Task: estimate the PBEsol result for Al_Sn in orthorhombic Cd3ZnSn2O8 (cadmium zinc tin oxide) (Imm2, #44) (1 in 4) (remark: doubtful).
Answer: net spin magnetic moment per cell 1 Bohr magnetons

Q: What does r²SCAN give for La_Mg[0] (next to 1 Au, 5 La, 4 Mg and 2 Pd) in orthorhombic Mg-La-Pd-Au compound Mg4La2PdAu (Amm2, #38) (32-atom cell)?
A: The mean outward displacement of first-shell atoms from the defect site is 0.087 Å and the largest host-atom relaxation distance is 0.149 Å.

Q: What does HSEsol give for tetragonal Ti-Rh-Pt compound Ti5Rh4Pt (P4/mmm, #123)?
A: The theoretical band-gap energy is 0.00 eV.

Task: estimate the r2SCAN+rVV10 result for B_S in monoclinic sulfur(VI) oxide (SO3) (P2_1/c, #14) (1 in 8).
Answer: net spin magnetic moment per cell 3 Bohr magnetons and largest on-site spin moment 1.074 Bohr magnetons

Task: estimate the rMS-RPBEl result for the (001) surface of Mg2La8In (C2/m) (15.2 Å film).
Answer: electron work function 2.83 eV

Q: What does HSE06 give for monoclinic ordered ZrSe0.75S0.25 (C2, #5) (remark: doubtful: it includes the strain energy of another functional's geometry)?
A: The mixing energy relative to ZrS and ZrSe in the I41md structure is 15.99 meV/atom.

Q: What does HSE06 give for Re_W in monoclinic calcium wolframate (CaWO4) (C2/c, #15) (1 in 4) (remark: doubtful: the result may have an error that comes from the set-up or the analysis)?
A: The largest on-site spin moment is 0.433 Bohr magnetons.

Task: estimate the HSE06 result for the (10-10) surface of Mg4NiAu2 (R-3m) (6.4 Å film) (remark: doubtful: it includes the strain energy of another functional's geometry).
Answer: specific surface energy 1.09 J m⁻²

Task: estimate the SOGGA result for ZnIr2Sn2 (P-3m1).
Answer: DOS near EF (about ±0.2 eV) 0.408 states/eV per atom

Task: estimate the evGW0@r2SCAN result for orthorhombic Ag2 Ge1 S3 (Cmc2_1, #36).
Answer: photon energy at which the absorption coefficient reaches 10 μm⁻¹ 2.603 eV, reflectance at 589 nm 24.44 %, n at 589 nm 2.951, optical extinction coefficient at a wavelength of 589 nm 0.104, n at 193 nm 2.302 and optical extinction coefficient at a wavelength of 193 nm 1.482

Q: What does LDA give for a (010) slab of orthorhombic Pt6Ni5Si (platinum nickel silicide) (Cmmm, #65) (5.8 Å film)?
A: The DOS near EF (about ±0.2 eV) is 1.604 states/eV per atom, the spin polarisation near the Fermi level is -44.30 % and the largest on-site spin moment is 0.702 Bohr magnetons.

Q: What does HSE06 give for trigonal BaLaNi2As2 (barium lanthanum nickel arsenide) (P-3m1, #164)?
A: The theoretical band-gap energy is 0.00 eV.

Q: What does PBEsol give for monoclinic Ge1 N2 Sr6 (C2/m, #12)?
A: The wavenumber of the lowest-lying optical phonon at the Brillouin zone centre (negative if imaginary) is 56.16 1/cm.

Task: estimate the PBEsol result for a neutral F interstitial in CsCrTe2 (R3m) (28-atom cell) (remark: doubtful: the moment doesn't fit the electron count, so bands are partly filled on this k-mesh).
Answer: net spin magnetic moment per cell 20.45 Bohr magnetons and largest on-site spin moment 3.152 Bohr magnetons

Q: What does r²SCAN give for Mo_Re in monoclinic rhenium dioxytrifluoride (ReO2F3) (P2_1/c, #14) (1 in 8)?
A: The theoretical largest eigenvalue gap in the neighborhood of the Fermi level is 2.337 eV and the theoretical occupied-unoccupied gap is 1.728 eV.

Task: estimate the PBEsol result for the (110) surface of ScTiCu4Al2 (I41/amd) (6.4 Å film).
Answer: specific surface energy 1.84 J m⁻²

Q: What does PET-OMat-S (machine-learned potential) give for Br_Se (site 3 of 4) in monoclinic Cd2 S1 Se2 Zn1 (Pm, #6) (1 in 8)?
A: The substitutional energy is 0.29 eV.

Q: What does r2SCAN+rVV10 give for LaAuO3 (P21/m)?
A: The formation energy from the elements is -2.10 eV atom⁻¹.

Task: estimate the HISS result for a (10-10) slab of hexagonal Ni-In-Bi compound NiIn6Bi2 (P-62m, #189) (13.8 Å film).
Answer: theoretical band-gap energy 0.00 eV

Q: What does mBEEF give for a (001) slab of cubic SrRhAs (strontium rhodium arsenide) (P2_13, #198) (9.7 Å film)?
A: The electron work function is 3.51 eV.

Task: estimate the SevenNet-l3i5 (machine-learned potential) result for V_Ga[0] in hexagonal Zr4AuGaN2 (zirconium gold gallium nitride) (P-6m2, #187) (32-atom cell, from the pure elements).
Answer: formation energy E_f 2.22 eV

Task: estimate the HISS+SOC result for the (100) surface of AlSb (P42/mnm) (18.7 Å film).
Answer: E_vac − E_VBM 5.56 eV
In experiments on AlSb (phase not stated), the ionisation energy is 5.22 eV (photothreshold).

Q: What does r2SCAN+SOC give for Ta_Mo (site 1 of 3) in triclinic Mo3 S3 Te5 V1 (P1, #1) (1 in 6)?
A: The DOS near EF (about ±0.4 eV) is 0.446 states/eV per atom.

Q: What does MACE-MPA-0 (machine-learned potential) give for C_i[0] in monoclinic C3 Hf4 N3 Nb2 (P2/m, #10) (24-atom cell, from the pure elements)?
A: The formation energy E_f is 5.00 eV.

Task: estimate the HSE06 result for V_Ti[0] (6-fold site) in rhombohedral Ti3Nb2Al2C3 (titanium niobium aluminum carbide) (R-3m, #166) (40-atom cell, from the pure elements) (remark: doubtful: it includes the strain energy of another functional's geometry).
Answer: formation energy E_f 7.06 eV

Task: estimate the LDA result for the (110) surface of HfTiCu (P4/nmm) (4.3 Å film) (remark: doubtful: it includes the strain energy of another functional's geometry).
Answer: specific surface energy 2.30 J m⁻²

Task: estimate the r2SCAN+SOC result for V_Sr[0] (next to 5 Ga and 3 Pd) in triclinic Sr-Pd-Ga compound Sr3PdGa3 (P-1, #2) (28-atom cell).
Answer: DOS near EF (about ±0.4 eV) 0.674 states/eV per atom

Q: What does MACE-MPA-0 (machine-learned potential) give for H_i[0] in trigonal CaInAlF6 (calcium indium aluminum fluoride) (P312, #149) (27-atom cell, from the pure elements)?
A: The formation energy E_f is 1.34 eV.

Q: What does PBEsol give for NiNb2S4Se2 (C2/m) (remark: doubtful: it includes the strain energy of another functional's geometry)?
A: The formation energy from the elements is -0.87 eV atom⁻¹.

Q: What does EAM (force field) give for a (10-11) slab of rhombohedral Ag-Cu compound Ag7Cu2 (R-3, #148) (8.3 Å film)?
A: The specific surface energy is 1.08 J m⁻².

Q: What does PBEsol give for Mn_Fe (next to 4 B, 5 Co, 3 Fe and 3 Ni) in monoclinic Fe3Co4NiB4 (iron cobalt nickel boride) (Cm, #8) (1 in 9)?
A: The substitutional energy is -0.07 eV.

Q: What does PBEsol+D3(BJ) give for a (001) slab of orthorhombic Sr-Mg-Sn compound SrMgSn (Pnma, #62) (17.5 Å film) (remark: doubtful: it includes the strain energy of another functional's geometry)?
A: The specific surface energy is 1.14 J m⁻².